Computed values

A Rh interstitial defect (Rhᵢ) in monoclinic hafnium(IV) oxide (P2₁/c) (total magnetic moment 0 μB for q = +3 and 1 μB for q = +2) was studied in DD-r2SCAN + one-dimensional multiphonon theory with HSE06 coupling (remark: a lower electronic state was found; the host also self-traps holes; the repulsion is overstated; depends on where the coupling is taken; such values missed their lab check badly, and real capture can be far faster), where its hole-capture cross section of the +2 charge state at 300 K, direct multiphonon process equals 6.4e-22 cm².
the unimolecular decomposition of SnOCl₂(g) to SnCl₂(g) and O(g) was studied in PBE0-D3(BJ)//ωB97X-D3(BJ) (remark: not checked against measurements), where its bond dissociation energy at 0 K equals 2.18 eV.
A surface Si atom (bonded to Si and 3 Ti, and to O and N of the adsorbate; 0.1 Å below the adsorbate-free surface's top heavy atom) beside reacted NO (split into N (on Si and Ti) and O (on Si and Ti)) on clean C54 TiSi₂(001) surface (surface coverage 0.64 nm⁻²) was studied in RPBE ΔSCF on r2SCAN+rVV10 geometries (remark: its lab check passed, but had no case like this; the thin slab distorts; the surface is metastable, as it has a lower form; other products may be lower), where its Si 2p3/2 core-level binding energy (CLBE, Fermi-level reference, aligned to one measured peak) equals 100.32 eV and its Si 2p3/2 binding energy shift relative to the substrate peak equals 1.25 eV.
Within transition-state theory on HSE06-D3(BJ)//r2SCAN+rVV10, the reaction C2F3O2* + H* → CF3COOH at a full inhibitor layer of CF3COOH (bound by CF3COOH + OH* → C2O2F3* + H2O; 3.4 per nm²) on amorphous SiO2 with 4.1 OH per nm² (1.45 nm² cell) (remark: r2SCAN+rVV10 missed its lab check on layers' densities and losses; one patch of a glass that a learned potential made; the adsorbed product is no minimum; the slab has a lower form) is found to have an E_a for desorption of the gaseous product (Arrhenius, 250 °C) of 0.48 eV and a lg(k_des/s⁻¹) for gaseous product desorption, T = 250 °C of 12.6.
H-covered Pt(111) at a coverage of 5.0 H atoms/nm², starting from the clean surface (cell area 0.80 nm²) was studied in rev-vdW-DF2//r2SCAN+rVV10 (remark: r2SCAN+rVV10 missed its lab check on level shifts; r2SCAN+rVV10's magnetism here may be an artefact), where its work function (WF) equals 5.72 eV and its work function change relative to the unmodified surface equals -0.21 eV.
Within harmonic transition-state theory on rev-vdW-DF2, the reaction RuH2(PF3)2* → RuH2(PF3)* + PF3* on Ru(0001) (remark: this method missed its lab check on barriers; an earlier saddle may be higher) is found to have a log₁₀(k_−1/s⁻¹), reverse step, per site with θ = 1 for each reacting adsorbate, T = 300 °C of 8.1.
Within r2SCAN meta-GGA, a Zn atom (bonded to 4 O; 3.01 Å from the defect) at interstitial H (charge -1; as H on metal; nearest metals In at 1.8 Å, In at 1.9 Å, Zn at 2.8 Å, Zn at 3.0 Å and Zn at 3.3 Å) in amorphous InGaZnO4 of low density (5.24 g/cm³) (remark: not checked against measurements; a learned potential made the glass; usually not the lowest form at this charge; includes a lasting rearrangement of the glass; without the cell's charged background, about 0.2 eV higher per unit of positive charge; with the core hole its sign may differ) is found to have an initial-state contribution to the Zn 1s binding energy shift from the average over Zn atoms in the defect-free film of 0.30 eV and an initial-state Zn 1s core-level shift (CLS) from the same atom's binding energy in the pristine structure of -0.05 eV.
Within HSE06+rVV10 on r2SCAN+rVV10 geometries, one Al atom on free-standing monolayer 1H-MoSe2 with one Mo vacancy (remark: the same calculation in r2SCAN+rVV10 missed its lab check) is found to have an E_sheet + E_free atom − E_sheet+atom at the most stable site of 7.64 eV and an energy at the global minimum site vs. adatom on the pristine sheet of -6.15 eV.
P21/c Hf₀.₅Zr₀.₅O₂ with 3.12% of the cations replaced by Ga and 3.12% by Ta (σ = 0, single SQS configuration, Hf₁₅Zr₁₅GaTaO₆₄) was studied in DFT-LDA (remark: not checked against measurements), where its shortest lattice parameter of the pseudocubic cell equals 5.055 Å, its length of the middle pseudocubic axis equals 5.143 Å and its length of the longest pseudocubic cell edge equals 5.225 Å.
Interstitial O diffusion in nickel (Fm3̄m) (FM order, H₂O/H₂ atmosphere with 1 bar of each gas, extrapolated from the dilute limit with compound formation suppressed) was studied in RPBE + harmonic transition-state theory (remark: this method missed its lab check on diffusivities), where its log₁₀ of the permeability Φ (atoms m⁻¹ s⁻¹) at 100 °C equals -29.0, its log₁₀ of the permeability Φ (atoms m⁻¹ s⁻¹) at 400 °C equals -6.9 and its log₁₀ of the permeability Φ (atoms m⁻¹ s⁻¹) at 800 °C equals 3.5.
Within r2SCAN-D4//PBE0-D3(BJ), the gas-phase reaction Al(N(CH3)2)I2 → Al(N(CH3)2)I + I (remark: not checked against measurements) is found to have a ΔH_rxn at 298 K of 327.6 kJ/mol.
The etch step (*Si)2(*SiCl)SiCl + HCl(g) → (*Si)2SiCl2 + *SiHCl (HCl breaking the Si-Si dimer bond; doped with P; P in place of a subsurface Si, two bonds from the site) on Si(100)(2×1) with two Cl atoms per dimer (one on each Si) (in-plane cell area of 1.18 nm²) was studied in HSE06-D3(BJ)//r2SCAN+rVV10 (remark: a state is metallic, and so sensitive to the k-mesh; its electronic state is in doubt; its k-points omit Γ, so the gap may be too wide), where its theoretical energy gap E_g of the thin slab with its surface states prior to the reaction equals 0.00 eV and its theoretical band gap of the thin slab at the transition state, including surface states equals 0.00 eV.